Calculated properties

formula	space group	system	theory	remark	result
zircon (ZrSiO4)	-	W in an interstitial position	r2SCAN with HSE06 band edges	a lower state may be missing; an unsure finite-size correction	E_ZPL (electron capture, initial charge +5) 3.40 eV; relaxation energy for electron capture in charge state +5 0.64 eV; full width at half maximum of the emission band at 300 K for electron capture at charge +5 0.57 eV
4H-SiC	P63mc	O on C's site, on the 2b site with 4 Si neighbours at a mean 1.88 Å	DD-RSH-CAM	-	0–0 transition energy for hole capture starting from charge state +1 2.18 eV; relaxation energy for hole capture in charge state +1 0.47 eV; ⟨ħω⟩ (h⁺ capture, initial q = +1) 72 meV; lower-bound Huang-Rhys factor for capture of a hole by the defect with charge +1 6.6; classical hole capture barrier (q = +1) 1.53 eV; emission peak energy for radiative hole capture in charge state +1 1.71 eV
boron carbide	Cm, No. 8	C-site H, substitutional site 2a, coordination number 4 with B ligands, mean bond length at the site 1.56 Å	r2SCAN with HSE06 band edges	this method missed its lab check on levels	E_ZPL (electron capture, initial charge 0) 2.69 eV; relaxation energy for electron capture in charge state 0 0.54 eV; average phonon energy for electron capture in charge state 0 86 meV; S (Huang–Rhys, lower bound) for e⁻ capture at q = 0 6.3; configuration-coordinate crossing-point barrier for electron capture by the 0 charge state 2.12 eV; full width at half maximum of the emission band at 300 K for electron capture at charge 0 0.53 eV
HZO	P2_1, No. 4	Zr-site B, chemically ordered alloy	DD-RSH-CAM	this method missed its lab check on levels	E_ZPL (electron capture, initial charge 0) 4.92 eV; relaxation energy for electron capture in charge state 0 1.47 eV; average phonon energy for electron capture in charge state 0 55 meV; S (Huang–Rhys, lower bound) for e⁻ capture at q = 0 26.5; configuration-coordinate crossing-point barrier for electron capture by the 0 charge state 2.03 eV; Eem (radiative e⁻ capture, initial charge 0) 3.45 eV
alpha-germanium monotelluride	-	Mn in an interstitial position	r2SCAN+rVV10 with HSE06 band edges	a lower state may be missing; this method missed its lab check on levels	E_ZPL (electron capture, initial charge +2) 0.37 eV; relaxation energy for electron capture in charge state +2 0.13 eV; average phonon energy for electron capture in charge state +2 12 meV; S (Huang–Rhys, lower bound) for e⁻ capture at q = +2 10.7; configuration-coordinate crossing-point barrier for electron capture by the +2 charge state 0.11 eV; full width at half maximum of the emission band at 300 K for electron capture at charge +2 0.20 eV
rutile magnesium fluoride	-	Cl in an interstitial position	r2SCAN with HSE06 band edges	a lower state may be missing	E_ZPL (electron capture, initial charge 0) 6.21 eV; relaxation energy for electron capture in charge state 0 3.26 eV; full width at half maximum of the emission band at 300 K for electron capture at charge 0 1.10 eV
ferroelectric LiTaO3	R3c	interstitial Na	r2SCAN with HSE06 band edges	a lower state may be missing; the guest may have taken a host atom's site	0–0 transition energy for hole capture starting from charge state 0 5.09 eV; relaxation energy for hole capture in charge state 0 1.28 eV; ⟨ħω⟩ (h⁺ capture, initial q = 0) 101 meV; lower-bound Huang-Rhys factor for capture of a hole by the defect with charge 0 12.7; classical hole capture barrier (q = 0) 2.82 eV; emission linewidth at 300 K for hole capture by the 0 charge state 0.87 eV
Y3Al5O12 garnet	-	Ta in an interstitial position	DD-RSH-CAM	a lower state may be missing; an unsure finite-size correction; this method missed its lab check on levels	0–0 transition energy for hole capture starting from charge state +4 4.10 eV; relaxation energy for hole capture in charge state +4 1.38 eV; ⟨ħω⟩ (h⁺ capture, initial q = +4) 80 meV; lower-bound Huang-Rhys factor for capture of a hole by the defect with charge +4 17.3; classical hole capture barrier (q = +4) 1.34 eV; emission peak energy for radiative hole capture in charge state +4 2.72 eV
monoclinic HfO2	P21/c	Ag on Hf's site	DD-RSH-CAM	-	0–0 transition energy for hole capture starting from charge state -3 3.45 eV; relaxation energy for hole capture in charge state -3 1.23 eV; ⟨ħω⟩ (h⁺ capture, initial q = -3) 61 meV; lower-bound Huang-Rhys factor for capture of a hole by the defect with charge -3 20.0; classical hole capture barrier (q = -3) 1.01 eV; emission peak energy for radiative hole capture in charge state -3 2.22 eV
PZT 50/50	R3m, No. 160	Zr-site Mo	DD-RSH-CAM	-	0–0 transition energy for hole capture starting from charge state +1 2.36 eV; relaxation energy for hole capture in charge state +1 1.30 eV; ⟨ħω⟩ (h⁺ capture, initial q = +1) 71 meV; classical hole capture barrier (q = +1) 0.22 eV; emission peak energy for radiative hole capture in charge state +1 1.06 eV; emission linewidth at 300 K for hole capture by the +1 charge state 0.76 eV
C	Fd-3m	Gd on C's site	r2SCAN with HSE06 band edges	not converged with the cell's size; this method missed its lab check on levels	E_ZPL (electron capture, initial charge 0) 2.82 eV; relaxation energy for electron capture in charge state 0 0.35 eV; average phonon energy for electron capture in charge state 0 67 meV; configuration-coordinate crossing-point barrier for electron capture by the 0 charge state 4.43 eV; full width at half maximum of the emission band at 300 K for electron capture at charge 0 0.39 eV
boron nitride	F-43m, No. 216	B-site Zr	r2SCAN with HSE06 band edges	not converged with the cell's size; this method missed its lab check on levels	0–0 transition energy for hole capture starting from charge state 0 4.87 eV; relaxation energy for hole capture in charge state 0 0.55 eV; ⟨ħω⟩ (h⁺ capture, initial q = 0) 108 meV; lower-bound Huang-Rhys factor for capture of a hole by the defect with charge 0 5.1; classical hole capture barrier (q = 0) 8.46 eV; emission linewidth at 300 K for hole capture by the 0 charge state 0.58 eV
β-gallia	-	Ga-site Cd, 4i lattice site, nearest-neighbour shell of 6 O atoms, mean separation 2.00 Å	HSE	may be too shallow; not checked against measurements	E_ZPL (electron capture, initial charge 0) 3.26 eV; relaxation energy for electron capture in charge state 0 0.71 eV; average phonon energy for electron capture in charge state 0 65 meV; S (Huang–Rhys, lower bound) for e⁻ capture at q = 0 10.9; configuration-coordinate crossing-point barrier for electron capture by the 0 charge state 2.32 eV; Eem (radiative e⁻ capture, initial charge 0) 2.56 eV
ScAl7N8	Cm	Zn on Al's site, an ordered alloy, on the 2a site with 4 N neighbours at a mean 1.91 Å	DD-RSH-CAM	a lower state may be missing; this method missed its lab check on levels	E_ZPL (electron capture, initial charge 0) 4.53 eV; relaxation energy for electron capture in charge state 0 0.70 eV; average phonon energy for electron capture in charge state 0 73 meV; S (Huang–Rhys, lower bound) for e⁻ capture at q = 0 9.6; configuration-coordinate crossing-point barrier for electron capture by the 0 charge state 5.24 eV; Eem (radiative e⁻ capture, initial charge 0) 3.83 eV
monoclinic zirconium oxide	P2_1/c, No. 14	Zr-site Re	r2SCAN with HSE06 band edges	-	0–0 transition energy for hole capture starting from charge state 0 3.05 eV; relaxation energy for hole capture in charge state 0 1.26 eV; ⟨ħω⟩ (h⁺ capture, initial q = 0) 52 meV; lower-bound Huang-Rhys factor for capture of a hole by the defect with charge 0 24.3; classical hole capture barrier (q = 0) 0.63 eV; emission linewidth at 300 K for hole capture by the 0 charge state 0.69 eV
magnesia	-	Mg-site Rh	DD-RSH-CAM	-	0–0 transition energy for hole capture starting from charge state 0 4.80 eV; relaxation energy for hole capture in charge state 0 1.71 eV; ⟨ħω⟩ (h⁺ capture, initial q = 0) 71 meV; lower-bound Huang-Rhys factor for capture of a hole by the defect with charge 0 24.2; classical hole capture barrier (q = 0) 1.40 eV; emission peak energy for radiative hole capture in charge state 0 3.09 eV
zincblende GeSi	-	Si-site La	r2SCAN with HSE06 band edges	not converged with the cell's size; a charge may not be stable; this method missed its lab check on levels	0–0 transition energy for hole capture starting from charge state -1 0.60 eV
In4AsP3	P-43m	interstitial B, an ordered alloy	r2SCAN+rVV10 with HSE06 band edges	a lower state may be missing	E_ZPL (electron capture, initial charge +3) 0.86 eV
AlSb	F-43m	W on Al's site	DD-RSH-CAM	-	E_ZPL (electron capture, initial charge +1) 1.03 eV
beta-MoSi2	P6222	I on Si's site	HSE	an unsure finite-size correction; a charge may not be stable; this method missed its lab check on levels	0–0 transition energy for hole capture starting from charge state +2 0.30 eV; relaxation energy for hole capture in charge state +2 0.11 eV; emission peak energy for radiative hole capture in charge state +2 0.19 eV; emission linewidth at 300 K for hole capture by the +2 charge state 0.18 eV
beta-Si3N4	P63/m	K on Si's site	HSE	-	E_ZPL (electron capture, initial charge -2) 3.09 eV; relaxation energy for electron capture in charge state -2 0.89 eV; average phonon energy for electron capture in charge state -2 94 meV; S (Huang–Rhys, lower bound) for e⁻ capture at q = -2 9.6; configuration-coordinate crossing-point barrier for electron capture by the -2 charge state 1.34 eV; Eem (radiative e⁻ capture, initial charge -2) 2.19 eV
2H-molybdenum diselenide	P6_3/mmc, No. 194	Mo-site Ge	r2SCAN+rVV10 with HSE06 band edges	-	E_ZPL (electron capture, initial charge 0) 0.89 eV; relaxation energy for electron capture in charge state 0 0.03 eV; full width at half maximum of the emission band at 300 K for electron capture at charge 0 0.09 eV
alpha-Al2O3	R-3c	W on Al's site	HSE	-	0–0 transition energy for hole capture starting from charge state 0 4.27 eV; relaxation energy for hole capture in charge state 0 1.07 eV; ⟨ħω⟩ (h⁺ capture, initial q = 0) 95 meV; lower-bound Huang-Rhys factor for capture of a hole by the defect with charge 0 11.2; classical hole capture barrier (q = 0) 2.39 eV; emission peak energy for radiative hole capture in charge state 0 3.20 eV
2H-tungsten diselenide	P6_3/mmc, No. 194	Au in an interstitial position	DD-RSH-CAM	a lower state may be missing; a charge may not be stable; this method missed its lab check on levels	0–0 transition energy for hole capture starting from charge state 0 1.10 eV; relaxation energy for hole capture in charge state 0 0.08 eV; emission peak energy for radiative hole capture in charge state 0 1.02 eV; emission linewidth at 300 K for hole capture by the 0 charge state 0.15 eV